Calculated properties

* olivine MgNiSiO$_{4}$, (100)-oriented surface: HSE06, as a correction to r²SCAN+U+rVV10 HSE06 ionization potential 6.65 eV, electron affinity χ of the lowest-energy surface calculated with HSE06 1.07 eV
* BaCdS$_{2}$ (Pnma), (001)-oriented surface: HSE06, as a correction to r²SCAN+rVV10 (remark: about 1.6 eV less on a face of like energy) HSE06 ionization potential 6.46 eV, electron affinity (EA) from the HSE06 hybrid functional 3.82 eV
* perovskite thulium orthochromite, (121)-oriented surface: HSE06, as a correction to r²SCAN+U+rVV10 (remark: about 0.3 eV less on a face of like energy; 4f levels left out) HSE06 ionization potential 6.90 eV, electron affinity (EA) from the HSE06 hybrid functional 2.44 eV
* AgMgGaTe$_{3}$ (Cm), (010)-oriented surface: HSE06, as a correction to r²SCAN+rVV10 HSE06 ionization potential 5.19 eV, electron affinity (EA) from the HSE06 hybrid functional 4.05 eV